First-principles data

Within r2SCAN+rVV10 shifted to the HSE06 gap, MgHg3Te4 [P-43m] is found to have an absorption coefficient at 589 nm from direct transitions of 10 per μm and an ideal solar cell efficiency for a 0.5 μm thick absorber with direct absorption only of 24.1 %.

cubic spinel cobalt ferrite was studied in r2SCAN+U shifted to the HSE06 gap, where its absorption coefficient at 589 nm from direct transitions equals 0.00 per μm and its ideal solar cell efficiency for a 0.5 μm thick absorber with direct absorption only equals 5.5 %.

Within r2SCAN shifted to the HSE06 gap + spin-orbit coupling, intermetallic K$_{2}$Pt [Fm$\bar{3}$m] is found to have an absorption coefficient at 589 nm from direct transitions of 8.3 per μm and an ideal solar cell efficiency for a 0.5 μm thick absorber with direct absorption only of 23.6 %.

Within r2SCAN+U shifted to the HSE06 gap, strontium manganese trioxide [Pm$\bar{3}$m] is found to have an absorption coefficient at 589 nm from direct transitions of 0.049 per μm and an ideal solar cell efficiency for a 0.5 μm thick absorber with direct absorption only of 12.7 %.

Within r2SCAN+rVV10 shifted to the HSE06 gap, the thulium mercury selenide Tm$_{2}$HgSe$_{4}$ [Fd$\bar{3}$m] is found to have an absorption coefficient at 589 nm from direct transitions of 3.1 per μm and an ideal solar cell efficiency for a 0.5 μm thick absorber with direct absorption only of 18.5 %.

the radium tantalum molybdenum oxide Ra$_{2}$TaMoO$_{6}$ [Fm$\bar{3}$m] was studied in r2SCAN+U shifted to the HSE06 gap, where its absorption coefficient at 589 nm from direct transitions equals 0.00 per μm and its ideal solar cell efficiency for a 0.5 μm thick absorber with direct absorption only equals 2.5 %.

intermetallic LiLuNiSn [F$\bar{4}$3m] was studied in r2SCAN shifted to the HSE06 gap, where its absorption coefficient at 589 nm from direct transitions equals 57 per μm and its ideal solar cell efficiency for a 0.5 μm thick absorber with direct absorption only equals 11.4 %.

intermetallic TiCoBi [F$\bar{4}$3m] was studied in r2SCAN shifted to the HSE06 gap, where its absorption coefficient at 589 nm from direct transitions equals 0.00 per μm and its ideal solar cell efficiency for a 0.5 μm thick absorber with direct absorption only equals 8.4 %.